Q: What does r²SCAN+rVV10 give for a single Zn atom on unsupported monolayer hexagonal BN with a one-ring, six-atom pore (remark: this method missed its lab check)?
A: The E_ads at the most favorable site, referenced to the isolated atom, positive for binding is 2.47 eV, the energy of the Zn atom at its global minimum site, bulk Zn as reference is -0.78 eV and the energy of the most strongly bound site measured from the adatom state on the pristine sheet is -2.33 eV.

Q: What does PBEsol on rescaled r²SCAN geometries give for the Mo-H pair (Mo on Cu's site and interstitial H) in Cu (#225) (1.80 Å pair in a 108-site cell, 3 host atoms common to both first shells, H–Cu coordination number 3) (remark: not checked against measurements)?
A: The binding energy of the complex (positive if association is favoured) is -0.015 eV.

Task: estimate the rev-vdW-DF2 on r²SCAN+rVV10 geometries result for Ta adatom on a free-standing 1H-WS2 monolayer containing a single top-layer S vacancy (remark: the same calculation in r2SCAN+rVV10 missed its lab check).
Answer: E_ads at the most favorable site, referenced to the isolated atom, positive for binding 5.86 eV, saddle-point energy for permeation relative to the free atom -1.95 eV, energy of the most strongly bound site measured from the adatom state on the pristine sheet -3.62 eV and energy at the through-sheet saddle point with respect to an adatom on the defect-free sheet 0.29 eV

Task: estimate the HSE06+rVV10 on r²SCAN+rVV10 geometries result for lone magnesium atom on a free-standing one-layer 1T-SnS2 membrane with one missing S atom in the top face (remark: the same calculation in r2SCAN+rVV10 missed its lab check; a lower state that displaces an atom of the sheet isn't counted).
Answer: E_ads at the most favorable site, referenced to the isolated atom, positive for binding 3.78 eV and energy of the most strongly bound site measured from the adatom state on the pristine sheet -1.62 eV

Task: estimate the r2SCAN result for the Ru-F pair (Ru on Al's site and F off-centre on a vacant Al site) in Al (#225) (separated by 4.35 Å, their lattice sites by 2.82 Å, no host atom adjacent to both, 3 Al around F, 108-site supercell) (remark: this method missed its lab check on indium's pairs in Cu and Ag; may include binding to the vacancy beside F; may not be converged with the k-mesh).
Answer: binding energy of the complex (positive if association is favoured) -0.030 eV

Q: What does r²SCAN+rVV10 give for single Hf atom on freestanding monolayer 1H-WS2 with one W and three adjacent S atoms removed from the upper face (remark: this method missed its lab check)?
A: The E_ads at the most favorable site, referenced to the isolated atom, positive for binding is 8.84 eV, the energy of the Hf atom at its global minimum site, bulk Hf as reference is -2.15 eV and the energy of the most strongly bound site measured from the adatom state on the pristine sheet is -6.67 eV.

Q: What does rev-vdW-DF2 on r²SCAN+rVV10 geometries give for lone molybdenum atom on a free-standing one-layer 1H-WS2 membrane with a top-side S vacancy dimer (remark: the same calculation in r2SCAN+rVV10 missed its lab check)?
A: The E_ads at the most favorable site, referenced to the isolated atom, positive for binding is 4.57 eV, the saddle-point energy for permeation relative to the free atom is -0.57 eV, the energy of the most strongly bound site measured from the adatom state on the pristine sheet is -3.59 eV and the energy at the through-sheet saddle point with respect to an adatom on the defect-free sheet is 0.40 eV.

Task: estimate the rev-vdW-DF2 on r²SCAN+rVV10 geometries result for Na adatom on a free-standing 1H-WS2 monolayer with a V_S2 column vacancy (top and bottom S of the same column missing) (remark: the same calculation in r2SCAN+rVV10 missed its lab check).
Answer: E_ads at the most favorable site, referenced to the isolated atom, positive for binding 1.87 eV, saddle-point energy for permeation relative to the free atom 5.51 eV, energy of the most strongly bound site measured from the adatom state on the pristine sheet -1.11 eV and energy at the through-sheet saddle point with respect to an adatom on the defect-free sheet 6.26 eV

Q: What does HSE06+rVV10 on r²SCAN+rVV10 geometries give for Mo adatom on a free-standing 1H-MoS2 monolayer containing a single top-layer S vacancy (remark: the same calculation in r2SCAN+rVV10 missed its lab check)?
A: The E_ads at the most favorable site, referenced to the isolated atom, positive for binding is 3.90 eV, the saddle-point energy for permeation relative to the free atom is -0.26 eV, the energy of the most strongly bound site measured from the adatom state on the pristine sheet is -2.69 eV and the energy at the through-sheet saddle point with respect to an adatom on the defect-free sheet is 0.95 eV.

Task: estimate the RPBE on r²SCAN+rVV10 geometries result for single Mg atom on Se-deficient freestanding monolayer 1T-PtSe2, with a closest pair of Se atoms removed from the top and bottom surfaces (remark: the same calculation in r2SCAN+rVV10 missed its lab check).
Answer: E_ads at the most favorable site, referenced to the isolated atom, positive for binding 2.32 eV, saddle-point energy for permeation relative to the free atom -1.24 eV, energy of the most strongly bound site measured from the adatom state on the pristine sheet -1.98 eV and energy at the through-sheet saddle point with respect to an adatom on the defect-free sheet -0.90 eV

Task: estimate the RPBE on r²SCAN+rVV10 geometries result for lone strontium atom on a free-standing one-layer 1T-SnS2 membrane with one missing S atom in the top face (remark: the same calculation in r2SCAN+rVV10 missed its lab check).
Answer: E_ads at the most favorable site, referenced to the isolated atom, positive for binding 4.26 eV and energy of the most strongly bound site measured from the adatom state on the pristine sheet -1.15 eV

Q: What does r²SCAN+rVV10 give for isolated Fe atom on a suspended pristine 1H-MoS2 monolayer (remark: this method missed its lab check)?
A: The E_ads at the most favorable site, referenced to the isolated atom, positive for binding is 2.08 eV, the saddle-point energy for permeation relative to the free atom is 0.22 eV, the energy of the Fe atom at its global minimum site, bulk Fe as reference is 2.81 eV and the E_TS for penetration vs. bulk Fe is 5.10 eV.

Task: estimate the rev-vdW-DF2 on r²SCAN+rVV10 geometries result for Cu adatom on a free-standing 1H-MoSe2 monolayer with a V_Se2 column vacancy (top and bottom Se of the same column missing) (remark: the same calculation in r2SCAN+rVV10 missed its lab check).
Answer: E_ads at the most favorable site, referenced to the isolated atom, positive for binding 2.67 eV, saddle-point energy for permeation relative to the free atom -0.59 eV, energy of the most strongly bound site measured from the adatom state on the pristine sheet -1.44 eV and energy at the through-sheet saddle point with respect to an adatom on the defect-free sheet 0.63 eV

Task: estimate the RPBE on r²SCAN+rVV10 geometries result for one Rh atom on free-standing monolayer h-BN with a single B vacancy whose 3 rim atoms are replaced by O (remark: the same calculation in r2SCAN+rVV10 missed its lab check).
Answer: E_ads at the most favorable site, referenced to the isolated atom, positive for binding 0.65 eV, saddle-point energy for permeation relative to the free atom 0.71 eV, energy of the most strongly bound site measured from the adatom state on the pristine sheet -0.06 eV and energy at the through-sheet saddle point with respect to an adatom on the defect-free sheet 1.31 eV

Task: estimate the RPBE on r²SCAN+rVV10 geometries result for single Fe atom on free-standing graphene with a six-atom vacancy (one ring removed) whose 6 edge atoms are substituted by O (remark: the same calculation in r2SCAN+rVV10 missed its lab check).
Answer: E_ads at the most favorable site, referenced to the isolated atom, positive for binding 0.53 eV and energy of the most strongly bound site measured from the adatom state on the pristine sheet -0.55 eV

Task: estimate the RPBE on r²SCAN+rVV10 geometries result for single W atom on freestanding monolayer h-BN with a tetravacancy (one N and its three nearest neighbours missing) (remark: the same calculation in r2SCAN+rVV10 missed its lab check).
Answer: E_ads at the most favorable site, referenced to the isolated atom, positive for binding 10.19 eV, saddle-point energy for permeation relative to the free atom -10.18 eV, energy of the most strongly bound site measured from the adatom state on the pristine sheet -10.31 eV and energy at the through-sheet saddle point with respect to an adatom on the defect-free sheet -10.30 eV

Task: estimate the r²SCAN+rVV10 result for a single Ca atom on free-standing graphene with a four-atom hole made by removing one C and the three atoms bonded to it, whose 6 rim atoms each carry one H (remark: this method missed its lab check).
Answer: E_ads at the most favorable site, referenced to the isolated atom, positive for binding 2.52 eV, saddle-point energy for permeation relative to the free atom -2.03 eV, energy of the Ca atom at its global minimum site, bulk Ca as reference -0.29 eV, E_TS for penetration vs. bulk Ca 0.21 eV, energy of the most strongly bound site measured from the adatom state on the pristine sheet -1.33 eV and energy at the through-sheet saddle point with respect to an adatom on the defect-free sheet -0.83 eV

Task: estimate the r²SCAN+rVV10 result for single Ga atom on freestanding graphene with an alternating N/O-substituted divacancy of 4 rim atoms (remark: this method missed its lab check).
Answer: E_ads at the most favorable site, referenced to the isolated atom, positive for binding 2.74 eV, saddle-point energy for permeation relative to the free atom -0.97 eV, energy of the Ga atom at its global minimum site, bulk Ga as reference 0.29 eV, E_TS for penetration vs. bulk Ga 2.06 eV, energy of the most strongly bound site measured from the adatom state on the pristine sheet -1.76 eV and energy at the through-sheet saddle point with respect to an adatom on the defect-free sheet 0.01 eV

Task: estimate the r²SCAN+rVV10 result for a lone Pd atom on free-standing defective graphene with a two-atom vacancy (remark: this method missed its lab check).
Answer: E_ads at the most favorable site, referenced to the isolated atom, positive for binding 5.01 eV, saddle-point energy for permeation relative to the free atom -4.88 eV, energy of the Pd atom at its global minimum site, bulk Pd as reference -0.57 eV, E_TS for penetration vs. bulk Pd -0.44 eV, energy of the most strongly bound site measured from the adatom state on the pristine sheet -3.49 eV and energy at the through-sheet saddle point with respect to an adatom on the defect-free sheet -3.36 eV

Q: What does rev-vdW-DF2 on r²SCAN+rVV10 geometries give for lone gold atom on a free-standing one-layer 1H-MoS2 membrane with a top-side S vacancy dimer (remark: the same calculation in r2SCAN+rVV10 missed its lab check)?
A: The E_ads at the most favorable site, referenced to the isolated atom, positive for binding is 3.02 eV, the saddle-point energy for permeation relative to the free atom is 1.99 eV, the energy of the most strongly bound site measured from the adatom state on the pristine sheet is -2.12 eV and the energy at the through-sheet saddle point with respect to an adatom on the defect-free sheet is 2.89 eV.

Task: estimate the rev-vdW-DF2 on r²SCAN+rVV10 geometries result for isolated Al atom on a suspended pristine 1H-MoTe2 monolayer (remark: the same calculation in r2SCAN+rVV10 missed its lab check).
Answer: E_ads at the most favorable site, referenced to the isolated atom, positive for binding 1.57 eV and saddle-point energy for permeation relative to the free atom 0.27 eV

Task: estimate the RPBE on r²SCAN+rVV10 geometries result for single Y atom on S-deficient freestanding monolayer 1T-SnS2, with a closest pair of S atoms removed from the top and bottom surfaces (remark: the same calculation in r2SCAN+rVV10 missed its lab check).
Answer: E_ads at the most favorable site, referenced to the isolated atom, positive for binding 7.08 eV, saddle-point energy for permeation relative to the free atom -4.72 eV, energy of the most strongly bound site measured from the adatom state on the pristine sheet -1.85 eV and energy at the through-sheet saddle point with respect to an adatom on the defect-free sheet 0.51 eV

Task: estimate the r²SCAN+rVV10 result for one Pt atom on free-standing monolayer 1T-SnS2 with one S vacancy in the upper face (remark: this method missed its lab check).
Answer: E_ads at the most favorable site, referenced to the isolated atom, positive for binding 6.60 eV, saddle-point energy for permeation relative to the free atom -4.44 eV, energy of the Pt atom at its global minimum site, bulk Pt as reference -0.49 eV, E_TS for penetration vs. bulk Pt 1.67 eV, energy of the most strongly bound site measured from the adatom state on the pristine sheet -1.64 eV and energy at the through-sheet saddle point with respect to an adatom on the defect-free sheet 0.53 eV

Q: What does r²SCAN+rVV10 give for single V atom on S-deficient freestanding monolayer 1T-HfS2, with a closest pair of S atoms removed from the top and bottom surfaces (remark: this method missed its lab check)?
A: The E_ads at the most favorable site, referenced to the isolated atom, positive for binding is 3.91 eV, the saddle-point energy for permeation relative to the free atom is -1.95 eV, the energy of the V atom at its global minimum site, bulk V as reference is 1.00 eV, the E_TS for penetration vs. bulk V is 2.96 eV, the energy of the most strongly bound site measured from the adatom state on the pristine sheet is -0.60 eV and the energy at the through-sheet saddle point with respect to an adatom on the defect-free sheet is 1.36 eV.